a-HfO₂ slab with 6.7 surface OH per nm², reaction O-H* + Hf(OiPr)4 → O-Hf(OiPr)3* + iPrOH (Hf(OiPr)4 = tetraisopropoxohafnium) at a full inhibitor layer of bis(dimethylamino)dimethylsilane (bound by SiMe2(NMe2)2 + H* → SiC4H12N* + C2H7N; 1.7 per nm²), 10 Pa gas pressure, 1.19 nm² cell by transition-state theory on rev-vdW-DF2//r2SCAN+rVV10 (remark: not checked against measurements; a surface atom is drawn up, over an unknown barrier; crowded by its periodic images; from a constrained structure, not a true saddle; one patch of a glass that a learned potential made; the top may be a constrained point on the way into the layer; with estimated vibrations) => lg(r_net / s⁻¹) per site, competing pathways excluded, T = 150 °C -10.8, lg(r_net / s⁻¹) per site, competing pathways excluded, T = 250 °C -9.6, lg(r_net / s⁻¹) per site, competing pathways excluded, T = 350 °C -8.8
bare Mo(110) surface, reaction MoCl5 → MoCl4* + Cl* at a full inhibitor layer of 1,3-diisopropylimidazol-2-ylidene (bound by IiPr → C9H15N2* + ½ H2; 2.0 per nm²), 10 Pa gas pressure, 1.54 nm² cell by transition-state theory on optB88-vdW//r2SCAN+rVV10 (remark: not checked against measurements; each molecule is taken to wait as the bound ion; from a constrained structure, not a true saddle; the adsorbed precursor is ionized, so this holds only at about one per cell; the product can fall back, so it assumes a further step that takes 1 s; the reference layer relaxed to a lower form; with estimated vibrations) => lg(r_net / s⁻¹) per site, competing pathways excluded, T = 250 °C -2.6, lg(r_net / s⁻¹) per site, competing pathways excluded, T = 400 °C -2.3, lg(r_net / s⁻¹) per site, competing pathways excluded, T = 550 °C -2.1
bare W(110) surface, HfCl4 adsorbed on a full inhibitor layer of acetone (bound by acetone → C3H5O* + ½ H2; 4.7 per nm²), 10 Pa gas pressure, 1.48 nm² cell by transition-state theory on optB88-vdW//r2SCAN+rVV10 (remark: not checked against measurements; the adsorbed precursor has a lower state, perhaps behind a barrier; with estimated vibrations) => common logarithm of the fraction of sites occupied by the intact molecule at equilibrium at 250 °C, disregarding reactions -8.1
clean TiN(100), reaction Mo(CO)6 → Mo(CO)5* + CO* at a full inhibitor layer of trimethoxy(propyl)silane (bound by Si(nPr)(OMe)3 → SiC5H13O2* + CH3O*; 1.7 per nm²), 1.78 nm² periodic slab model by optB88-vdW//r2SCAN+rVV10 (remark: not checked against measurements; an unconfirmed saddle) => ΔE_TS (vs. separated reactants) 0.11 eV, activation barrier relative to the adsorbed state 0.81 eV, TS energy on the inhibited surface relative to that on the uninhibited surface, each at its best site 0.93 eV
OH-terminated a-MoO₃ (4.1 OH/nm²) as a model for molybdenum native oxide, reaction O-H* + Mo(MeCp)(CO)2(NO) → O-Mo(CO)2(NO)* + MeCpH (Mo(MeCp)(CO)2(NO) = dicarbonyl(methylcyclopentadienyl)(nitrosyl)molybdenum), 10 Pa gas pressure, 1.46 nm² cell by transition-state theory on rev-vdW-DF2//r2SCAN+rVV10 (remark: this method missed its lab check on sticking probabilities; a higher saddle may lie on the way; a lower path may exist; a spin crossing wasn't calculated; a structure isn't fully relaxed; one patch of a glass that a learned potential made; with estimated vibrations) => lg(r_net / s⁻¹) per site, competing pathways excluded, T = 150 °C -7.1, lg(r_net / s⁻¹) per site, competing pathways excluded, T = 250 °C -6.3, lg(r_net / s⁻¹) per site, competing pathways excluded, T = 350 °C -5.6, lg(r_net / s⁻¹) per site, competing pathways excluded, T = 450 °C -5.2
amorphous Al2O3 with 7.2 F per nm², reaction F* + HfCl4 → Cl* + HfFCl3, 1.11 nm² cell, gas at 10 Pa by transition-state theory on optB88-vdW//r2SCAN+rVV10 (remark: r2SCAN+rVV10 missed its lab check on sticking probabilities; a higher saddle may lie on the way; a lower path may exist; includes a rearrangement of the surface; one patch of a glass that a learned potential made; other bonds change too; the product can fall back, so it assumes a further step that takes 1 s; the saddle may be that of another motion; the slab has a lower form) => lg(r_net / s⁻¹) per site, competing pathways excluded, T = 150 °C 3.0, lg(r_net / s⁻¹) per site, competing pathways excluded, T = 350 °C 3.8, lg(r_net / s⁻¹) per site, competing pathways excluded, T = 450 °C 3.5
0.25 ML O(hcp)/Ru(0001) in the (2×2) phase, reaction [C6H5N]* + Hf(NMe2)4 → NMe2* + [C6H5N]Hf(NMe2)3 (Hf(NMe2)4 = tetrakis(dimethylamido)hafnium) at a full inhibitor layer of aniline (bound by aniline → C6H6N* + ½ H2; 4.0 per nm²), less one molecule per cell,, 1.76 nm² periodic slab model by r2SCAN+rVV10 => smaller reactive Hf-N separation at the transition state 2.41 Å, longer active Hf-N distance in the transition state 2.62 Å, length of the reacting N–Ru bond in the transition-state structure 2.20 Å
Si₀.₅Ge₀.₅(100)-(2×1) with two H per dimer, one on each atom, compared with amorphous SiO₂ at 4.1 OH per nm², initial uptake of (cyclopentadienyl)tris(dimethylamido)hafnium with no inhibitor, gas-phase precursor at a pressure of 10 Pa by transition-state theory on r2SCAN+rVV10 (no better than guessing on published processes) (remark: this method missed its lab check on sticking probabilities; first steps on ideal surfaces, not a film's selectivity; one patch of a glass that a learned potential made; the slab has a lower form; this approach missed its lab check on selectivity) => log10(rate on H-terminated SiGe / rate on SiO₂) at 150 °C -2.7, log10(rate on H-terminated SiGe / rate on SiO₂) at 250 °C -3.5, log10(rate on H-terminated SiGe / rate on SiO₂) at 350 °C -3.9
amorphous SiO₂ surface with 4.1 F atoms per nm², reaction F* + Hf(MeCp)2Me(OMe) → OMe* + Hf(MeCp)2MeF (Hf(MeCp)2Me(OMe) = methoxo(methyl)bis(methylcyclopentadienyl)hafnium), 10 Pa gas pressure, 1.45 nm² cell by transition-state theory on optB88-vdW//r2SCAN+rVV10 (remark: r2SCAN+rVV10 missed its lab check on sticking probabilities; a higher saddle may lie on the way; an unconfirmed saddle; from a constrained structure, not a true saddle; one patch of a glass that a learned potential made; the adsorbed molecule has a nearly broken bond; the slab has a lower form) => lg(r_net / s⁻¹) per site, competing pathways excluded, T = 150 °C -1.4, lg(r_net / s⁻¹) per site, competing pathways excluded, T = 250 °C -2.1, lg(r_net / s⁻¹) per site, competing pathways excluded, T = 350 °C -2.5, lg(r_net / s⁻¹) per site, competing pathways excluded, T = 450 °C -2.7
H–Si(110) (every top-layer Si singly H-terminated), reaction Si3H8 → SiH(SiH3)2* + H* (opening one of the surface's Si-Si bonds), 1.25 nm² periodic slab model by ωB97M-V//r2SCAN+rVV10 with a CCSD(T) cluster correction (remark: r2SCAN+rVV10 missed its lab check on barriers) => ΔE_TS (vs. separated reactants) 2.48 eV
bare Pt(111) surface, reaction HfCl4 → HfCl3* + Cl* at a full inhibitor layer of pyridine (bound by pyridine → C5H4N* + ½ H2; 4.2 per nm²), 10 Pa gas pressure, 1.67 nm² cell by transition-state theory on r2SCAN+rVV10 (remark: not checked against measurements; the inhibitors move aside, over an unknown barrier; the product can fall back, so it assumes a further step that takes 1 s; with estimated vibrations) => lg(r_net / s⁻¹) per site, competing pathways excluded, T = 150 °C -24.2, lg(r_net / s⁻¹) per site, competing pathways excluded, T = 250 °C -22.0, lg(r_net / s⁻¹) per site, competing pathways excluded, T = 350 °C -20.4
bare Cu(111) surface, reaction Ru(tmm)(CO)3 → Ru(tmm)(CO)2* + CO* (Ru(tmm)(CO)3 = tricarbonyl(trimethylenemethane)ruthenium) at a full inhibitor layer of hexafluoroacetylacetone (enol) (bound by Hhfac → C5HO2F6* + ½ H2; 2.7 per nm²), less one molecule per cell,, 1.48 nm² periodic slab model by rev-vdW-DF2//r2SCAN+rVV10 (remark: not checked against measurements; the inhibitors move aside, over an unknown barrier) => TS energy on the inhibited surface relative to that on the uninhibited surface, each at its best site -0.06 eV
amorphous Si₃N₄, surface groups: 4.3 NH₂/nm² + 4.3 NH/nm², reaction NH2* + ethanedithiol → C2H5S2* + NH3 (ethanedithiol = 1,2-ethanedithiol), 10 Pa gas pressure, 1.16 nm² cell by transition-state theory on r2SCAN+rVV10 (remark: not checked against measurements; its edge-sharing tetrahedra may be unusually reactive; one patch of a glass that a learned potential made; the slab has a lower form) => Arrhenius activation energy for product desorption into the gas phase at 250 °C 0.41 eV, log10 of the product desorption prefactor in s⁻¹ (250 °C) 14.8, log10 k_des (k_des in s⁻¹) for the gaseous product at 250 °C 10.9
hydrogen-terminated 4H-SiC(0001) surface with one H bonded to each topmost Si, reaction Si-H* + RuO4 → Si-(RuO4·H)*, 10 Pa gas pressure, 0.98 nm² cell by transition-state theory on HSE06-D3(BJ)//r2SCAN+rVV10 (remark: r2SCAN+rVV10 missed its lab check on sticking probabilities; on the hexagonally stacked one of this polytype's two terraces; with estimated vibrations) => lg(r_net / s⁻¹) per site, competing pathways excluded, T = 150 °C 0.2, lg(r_net / s⁻¹) per site, competing pathways excluded, T = 250 °C 0.4, lg(r_net / s⁻¹) per site, competing pathways excluded, T = 350 °C 0.5, lg(r_net / s⁻¹) per site, competing pathways excluded, T = 450 °C 0.7